[PBEsol] ordered PbSe0.375Te0.625 [P2/m] (remark: doubtful: the gap is so narrow that the bands may be inverted): directionally averaged hole effective mass (harmonic mean) = 0.100 mₑ
[HSE06] Au6In2BiSb3 [Pm] (remark: doubtful: it includes the strain energy of another functional's geometry): formation energy referenced to the Cmcm phases of Au3InBi2 and Au3InSb2 = -1.047 meV per atom
[SCAN] AgTlSnF6 [P312]: calculated width of the largest electronic gap close to E_F = 3.018 eV, calculated HOMO-LUMO gap = 3.018 eV
[r2SCAN] TlSe-type KInS2 [I4/mcm]: lattice parameter a = 7.812 angstrom, lattice parameter c = 6.718 angstrom; vs measured: a = 7.769, c = 6.672 Å (TlSe type, normal conditions)
[PBEsol] Ge3SSeTe [Cm], (010) surface, 7.9 Å film: ionization potential = 4.83 eV
[r2SCAN] AlTaC2 [P3m1], Al-site Si, 1 of 9 replaced: density of states within about 0.4 eV of the Fermi energy = 0.079 states/eV per atom
[HSE06] Ag2CuInS4 [I-4], (100) slab, 11.2 Å thick: WF = 5.80 eV
[HSE06] IrAgBi2O8 [P2/m], neutral O vacancy (site 2 of 3), relative to the pure elements, supercell of 24 atoms (remark: doubtful: it includes the strain energy of another functional's geometry): defect formation enthalpy ΔH_f = 1.02 eV